First-principles data

PBEsol gives the (110) surface of GeBiTe2 (P2/m) (6.2 Å film) a work function φ of 4.33 eV. PBEsol predicts that a sheet of HfTaSe4 (P2/m) (1 layer) has a work function φ of 4.90 eV. PBE gives the (11-20) surface of PtCoO2 (R-3m) (7.1 Å film) a work function φ of 4.63 eV. r2SCAN predicts that the tetragonal ordered Zr0.5Hf0.5N(110) surface (P4/mmm) (film 4.5 angstroms in thickness) has a work function φ of 2.73 eV. LDA gives the (010) surface of Ni2GeSi (Pmc21) (16.9 Å film) a work function φ of 4.48 eV. r2SCAN gives the trigonal W2CO(11-20) surface (P3m1) (film 5.9 angstroms in thickness) a work function φ of 4.20 eV. r2SCAN gives a 2D sheet of TaSn2S3Se3 (remark: doubtful) a work function φ of 5.47 eV. r2SCAN predicts that the CsCl-type LiHg(110) surface (Pm-3m) (film 4.6 angstroms in thickness) has a work function φ of 3.31 eV. PBEsol gives the (11-20) surface of MnFe2Co (P3m1) (7.3 Å film) (remark: doubtful) a work function φ of 4.55 eV. PBEsol gives the cubic LiRh2As(110) surface (Fm-3m) (film 6.2 angstroms in thickness) a work function φ of 3.89 eV. PBEsol predicts that the (110) surface of potarite (PdHg) (film 12.7 angstroms in thickness) has a work function φ of 4.57 eV. LDA predicts that the epsilon-Cu3Sn(100) surface (Pmmn) (film 4.3 angstroms in thickness) has a work function φ of 4.88 eV. PBE gives the orthorhombic PdAuSn8(010) surface (C222) (film 17.7 angstroms in thickness) a work function φ of 3.99 eV. optB88-vdW gives a 2D sheet of monoclinic ordered Hf0.5Ti0.5SSe (P2/m) (number of layers: 2) a work function φ of 5.82 eV. PBEsol gives the monoclinic Ti2V2CN(100) surface (C2/m) (film 10.2 angstroms in thickness) a work function φ of 3.57 eV. LDA predicts that the orthorhombic ruthenium diboride(100) surface (Pmmn) (film 7.1 angstroms in thickness) has a work function φ of 5.18 eV. LDA gives the (11-20) surface of IrAl3 (P63/mmc) (4.3 Å film) a work function φ of 4.51 eV. r2SCAN predicts that the cubic MoRuSi(110) surface (F-43m) (film 6.1 angstroms in thickness) has a work function φ of 4.30 eV. PBEsol predicts that the tetragonal niobium phosphide(110) surface (I41md) (film 7.0 angstroms in thickness) has a work function φ of 4.00 eV. vdW-DF2 gives the monoclinic PdSeS(010) surface (P21/c) (film 11.4 angstroms in thickness) a work function φ of 4.98 eV. revPBE predicts that the trigonal CoNi2Si6(10-10) surface (P-3m1) (film 9.9 angstroms in thickness) has a work function φ of 4.54 eV. PBE gives the tetragonal Ti2HfCN2(110) surface (I4/mmm) (film 8.8 angstroms in thickness) a work function φ of 3.02 eV. PBE predicts that the trigonal ordered W0.5Mo0.5C(10-10) surface (P-3m1) (film 7.6 angstroms in thickness) has a work function φ of 4.66 eV. As measured, NiSi (Pnma) has a work function of 4.7 eV. PBEsol gives the MnP-type nickel monosilicide(100) surface (Pnma) (film 10.2 angstroms in thickness) a work function φ of 4.87 eV.